DFT results

Formula  Symmetry  System  Functional  Remark  Result
HfPo  P6₃/mmc  -  DFT (r2SCAN)  -  bulk modulus B0 86 GPa
BeNi₂Si  P4/mmm  -  DFT (PBEsol)  without LO-TO splitting  highest-frequency Γ mode without LO–TO splitting 459 cm⁻¹
Zr6GeSb2  P-62m  P-62m order with 42% unlike pairs  DFT (r2SCAN)  -  atomic volume 22.1 A^3/atom
C₁₄H₁₆N₂Se₆  P1̄  pressure: 4 GPa  r2SCAN+D3(BJ)  -  lattice constant a 4.217 Å; lattice parameter b 9.475 Å; unit-cell edge length c 9.767 Å; density 2.987 g/cm^3; average nearest-neighbour interatomic distance 1.260 Å; mean distance between the Se site and its first-shell neighbors 1.883 Å